crystal, symmetry, functional, result
Pd2InAl, Fm-3m, "r2SCAN, for the best-conducting or the mean polarisation", E_pl of the lowest plasmon mode (best-conducting or average polarization) 2.21 eV
BiGeTe3, "R-3, No. 148", r2SCAN+rVV10, total magnetic moment per atom 0.00 μ_B/atom